{"formula": "tetragonal BaPd2Al2", "sg": "I4/mmm", "xc": "r2SCAN", "hyperbolic bandwidth [eV]": 0.00, "chroma in the L*a*b* color space": 23, "lightness in CIE L*a*b* colour space": 85, "a* (+ red, − green)": -3, "b*": 23, "minimum plasma energy over polarizations [eV]": 4.68}
{"formula": "Li5Cu2Ge2", "sg": "P-3m1", "xc": "r2SCAN+rVV10", "hyperbolic bandwidth [eV]": 0.33, "chroma in the L*a*b* color space": 33, "lightness in CIE L*a*b* colour space": 78, "a* (+ red, − green)": -3, "b*": 33, "minimum plasma energy over polarizations [eV]": 1.56}
{"formula": "tetragonal Zr2CuSb3", "sg": "P-4m2", "xc": "r2SCAN", "hyperbolic bandwidth [eV]": 0.06, "chroma in the L*a*b* color space": 2, "lightness in CIE L*a*b* colour space": 71, "a* (+ red, − green)": 2, "b*": 0.00, "minimum plasma energy over polarizations [eV]": 1.79}
{"formula": "tetragonal CaMg4In5", "sg": "P4/m", "xc": "r2SCAN", "hyperbolic bandwidth [eV]": 0.00, "chroma in the L*a*b* color space": 1, "lightness in CIE L*a*b* colour space": 90, "a* (+ red, − green)": -1, "b*": 0.00, "minimum plasma energy over polarizations [eV]": 6.68}
{"formula": "cubic SnTe", "xc": "r2SCAN+rVV10", "hyperbolic bandwidth [eV]": 0.00, "chroma in the L*a*b* color space": 7, "lightness in CIE L*a*b* colour space": 89, "a* (+ red, − green)": 7, "b*": 0.00, "total solar absorptance of a smooth, flat surface [%]": 30}
{"formula": "monoclinic ZrTe2Se", "sg": "P2_1/m", "xc": "r2SCAN+rVV10", "hyperbolic bandwidth [eV]": 0.00, "chroma in the L*a*b* color space": 3, "lightness in CIE L*a*b* colour space": 72, "a* (+ red, − green)": 0.00, "b*": 3, "total solar absorptance of a smooth, flat surface [%]": 57}
{"formula": "hexagonal Ba2Pt9B6", "sg": "P6/mmm", "xc": "r2SCAN", "hyperbolic bandwidth [eV]": 0.18, "chroma in the L*a*b* color space": 15, "lightness in CIE L*a*b* colour space": 73, "a* (+ red, − green)": 4, "b*": 14, "minimum plasma energy over polarizations [eV]": 3.48}
{"formula": "tetragonal BaBe2Si2", "sg": "I4/mmm", "xc": "r2SCAN", "hyperbolic bandwidth [eV]": 0.00, "chroma in the L*a*b* color space": 7, "lightness in CIE L*a*b* colour space": 71, "a* (+ red, − green)": 2, "b*": -7, "minimum plasma energy over polarizations [eV]": 2.30}